Computed values

trigonal ordered Ga0.5Al0.5P [P3m1], +1.2% shear strain between [1-100] and [0001] by PBEsol → lowest optical phonon at the zone centre (negative if imaginary) 86.34 cm⁻¹, mean lattice thermal conductivity at 300 K 48.83 W/(m K), lattice thermal conductivity across the c axis at 300 K 52.60 W/(m K), lattice thermal conductivity along the c axis at 300 K 41.28 W/(m K), mean lattice thermal conductivity at 300 K with a single isotope of each element 49.90 W/(m K)
triclinic As3 Fe4 P1 Te4 [P1] by HSE06 → calculated band gap 1.71 eV
rhombohedral Ag1 Ba2 P1 [R-3m] by r2SCAN → elastic constant C13 16.14 GPa, elastic constant C33 30.65 GPa, elastic constant C44 15.22 GPa, Poisson's ratio (Hill average) 0.266, longitudinal speed of sound in a polycrystal 3.018 km/s, transverse speed of sound in a polycrystal 1.704 km/s
Al6P5As [P-4m2], +1.6% uniaxial strain along [001] by GFN1-xTB (tight binding) → energy relative to the unstrained cell 1.116 meV/atom, uniaxial stress, positive in tension 1.059 GPa
Na2CdSe2 [P3m1] by PBEsol → mean electron mass 0.09 electron masses
CoCu8 [I4/mmm] by r2SCAN → volume 11.5 Å³ per atom
cubic Cu1 Ni7 [Fm-3m] by PBEsol (remark: doubtful) → density of states within about 0.2 eV of the Fermi level 1.390 states/eV per atom
monoclinic Al4 B1 Ga1 N6 [Cm] by r2SCAN → mean distance from Ga to its 4 nearest neighbours 1.932 Å, mean distance from B to its 4 nearest neighbours 1.651 Å
zinc blende cadmium(II) selenide, +3% uniaxial strain along [110], other dimensions held by PBE0 → calculated band gap 2.01 eV [measured: unstrained CdSe (zincblende, F-43m): band gap 1.7 eV (300 K)]
hexagonal MoP (molybdenum monophosphide) [P-6m2], +1.5% shear strain between [0001] and [11-20] by r2SCAN → resistivity at 300 K 11.2 μΩ cm
orthorhombic B2 Ca1 Se4 [Cccm], on the lattice of CaB2S4 by r2SCAN → lowest optical phonon at the zone centre (negative if imaginary) 64.20 cm⁻¹, mean electronic relative permittivity 6.722, long-wavelength refractive index (mean over directions) 2.593
BaAgSi3 [I4mm] by r2SCAN → resistivity at 300 K 21.6 μΩ cm
tetragonal Al1 B1 Ga2 Sb4 [I-42m] by r2SCAN-L → energy of formation -0.04 eV per atom
tetragonal N1 Ta2 Ti1 [P4/nmm], on the lattice of TiV2N by r2SCAN → calculated band gap 0.00 eV
tetragonal ordered Ge0.75Si0.25 [P-4m2] by r2SCAN → energy of formation 0.01 eV per atom
monoclinic Ag1 Au2 Cu2 [C2/c] by PBEsol → density of states within about 0.4 eV of the Fermi level 0.276 states/eV per atom, shear modulus (Hill average) 30.15 GPa, Young's modulus (Hill average) 85.05 GPa, highest zone-centre vibration of the computed cell 212.5 cm⁻¹, energy of mixing from Au4Ag and Cu4Ag in the Immm structure -22.66 meV/atom, Poisson's ratio (Hill average) 0.410